DFT results

wurtzite aluminium nitride in P6_3mc, hexagonal, interstitial H paired with a Zn substitutional on Al (H_i–Zn_Al), charge +1, spin 1/2, about Cs symmetry, nucleus: N with 3 Al at 1.86 to 1.90 Å and 1 Zn at 1.89 Å, 3.35 Å from the atom with the most spin, mean of 2 alike; HSE06; net p spin on the atom (in its PAW sphere): 0.080 electrons
rutile titanium(IV) oxide in P4_2/mnm, tetragonal, Rh substitutional on Ti (Rh_Ti), charge +2, spin 3/2, about C2 symmetry, nucleus: O with 1 Rh at 1.95 Å and 2 Ti at 1.96 to 1.99 Å, 1.95 Å from the atom with the most spin, mean of 2 alike; HSE06 (remark: the ground state is unsure); net p spin on the atom (in its PAW sphere): 0.085 electrons
cubic diindium trioxide, Se substitutional on O (Se_O), charge +1, spin 1/2, about C1 symmetry, nucleus: O with 4 In at 2.13 to 2.27 Å, 3.19 Å from the atom with the most spin; HSE06 (remark: this charge is never the stable one); net p spin on the atom (in its PAW sphere): 0.045 electrons
hafnon (hafnium(IV) silicate), Si on the Hf site paired with a F substitutional on O (Si_Hf–F_O), charge 0, spin 1/2, about C1 symmetry, nucleus: O with 2 Si at 1.67 to 1.75 Å and 1 Hf at 2.25 Å, 1.75 Å from the atom with the most spin; HSE06; net p spin on the atom (in its PAW sphere): 0.026 electrons
β-Ga2O3 in C2/m, Fe on Ga's site next to In on Ga's site, charge 0, spin 5/2, on the Ga site with 6 O at a mean 2.00 Å and the Ga site with 6 O at a mean 2.00 Å, about C1 symmetry, nucleus: O with 2 Ga at 1.83 to 1.94 Å and 1 Fe at 1.95 Å, 1.95 Å from the atom with the most spin; HSE06; net p spin on the atom (in its PAW sphere): 0.110 electrons
wurtzite gallium mononitride in P6_3mc, hexagonal, Sc substitutional on Ga paired with a B substitutional on Ga (Sc_Ga–B_Ga), charge +1, spin 1/2, about Cs symmetry, nucleus: N with 4 Ga at 1.93 to 1.96 Å, 2.98 Å from the atom with the most spin, mean of 2 alike; HSE06; net p spin on the atom (in its PAW sphere): 0.034 electrons
monoclinic hafnium(IV) oxide, Lu substitutional on Hf (Lu_Hf), charge +1, spin 1, about C1 symmetry, nucleus: O with 2 Hf at 2.10 to 2.27 Å and 1 Lu at 2.25 Å, 2.82 Å from the atom with the most spin; HSE06 (remark: a lower, rearranged state exists); net p spin on the atom (in its PAW sphere): 0.644 electrons
corundum (aluminum(III) oxide), Zr substitutional on Al paired with a F substitutional on O (Zr_Al–F_O), charge -1, spin 1/2, about C1 symmetry, nucleus: O with 4 Al at 1.88 to 1.98 Å, 3.3 Å from the atom with the most spin; HSE06; net p spin on the atom (in its PAW sphere): 0.022 electrons
baddeleyite (zirconium(IV) oxide), N substitutional on O paired with a N substitutional on O (N_O–N_O), charge +3, spin 1/2, on the O site with 3 Zr at a mean 2.09 Å and the O site with 3 Zr at a mean 2.09 Å, about C1 symmetry, nucleus: O with 4 Zr at 2.05 to 2.34 Å, 3.64 Å from the atom with the most spin; HSE06; net p spin on the atom (in its PAW sphere): 0.008 electrons
rutile germanium(IV) oxide in P4_2/mnm, tetragonal, Ag substitutional on Ge (Ag_Ge), charge -1, spin 1, about D2h symmetry, nucleus: O with 2 Ge at 1.82 to 1.84 Å and 1 Ag at 2.06 Å, 2.06 Å from the atom with the most spin, mean of 4 alike; HSE06; net p spin on the atom (in its PAW sphere): 0.148 electrons
ordered Hf0.5Zr0.5O2 in Pc, monoclinic, Ti substitutional on Hf paired with a N substitutional on O (Ti_Hf–N_O), polar orthorhombic phase, Hf and Zr in alternate (001) planes, charge 0, spin 1/2, on the O site with 2 Hf and 1 Zr at a mean 2.11 Å, about C1 symmetry, nucleus: O with 2 Hf at 2.03 to 2.16 Å and 1 Zr at 2.16 Å, 2.69 Å from the atom with the most spin; HSE06 (remark: this charge is never the stable one); net p spin on the atom (in its PAW sphere): 0.032 electrons
α-quartz silicon(IV) oxide, Zr substitutional on Si paired with an As substitutional on Si (Zr_Si–As_Si), charge 0, spin 1/2, about C1 symmetry, nucleus: O with 1 Si at 1.63 Å, 1 As at 1.86 Å and 1 Zr at 2.84 Å, 1.86 Å from the atom with the most spin; HSE06 (remark: this charge is never the stable one); net p spin on the atom (in its PAW sphere): 0.189 electrons
tetragonal strontium titanium trioxide in I4/mcm, tetragonal, Pt substitutional on Ti (Pt_Ti), charge +1, spin 1/2, about C1 symmetry, nucleus: O with 1 Pt at 1.93 Å, 1 Ti at 2.07 Å and 3 Sr at 2.64 to 2.78 Å, 1.93 Å from the atom with the most spin; HSE06 (remark: some of the distortion may be the host's own); net p spin on the atom (in its PAW sphere): 0.112 electrons
periclase (magnesium monoxide), Na substitutional on Mg paired with a Na substitutional on Mg (Na_Mg–Na_Mg), charge 0, spin 1, about D2h symmetry, nucleus: O with 6 Mg at 2.11 to 2.20 Å, 2.65 Å from the atom with the most spin, mean of 2 alike; HSE06 (remark: HSE06, which gave the structure, may spread the hole too far); net p spin on the atom (in its PAW sphere): 0.190 electrons
zircon-type ZrSiO4, silicon–oxygen divacancy (V_Si–V_O), charge -1, spin 1/2, about C1 symmetry, nucleus: O with 2 Zr at 2.07 to 2.15 Å and 1 O at 2.23 Å, with the most spin; HSE06 (remark: this charge is never the stable one); net p spin on the atom (in its PAW sphere): 0.708 electrons
bixbyite yttrium sesquioxide, Al substitutional on Y (Al_Y), charge +1, spin 1/2, on the Y site with 6 O at a mean 2.28 Å, about C1 symmetry, nucleus: O with 3 Y at 2.23 to 2.34 Å, with the most spin; HSE06; net p spin on the atom (in its PAW sphere): 0.649 electrons
wurtzite zinc monoxide in P6_3mc, hexagonal, N substitutional on O paired with an Ag substitutional on Zn (N_O–Ag_Zn), charge +2, spin 1, about Cs symmetry, nucleus: N with 1 O at 1.26 Å, 1 Zn at 2.05 Å and 1 Ag at 2.13 Å, part of the defect and with the most spin; HSE06; net p spin on the atom (in its PAW sphere): 0.783 electrons
h-BN in P63/mmc, C on B's site next to a vacancy of B, at the measured lattice, charge 0, spin 1, about Cs symmetry, nucleus: N with 2 B at 1.40 Å, with the most spin; HSE06 (remark: not fully relaxed); net p spin on the atom (in its PAW sphere): 0.548 electrons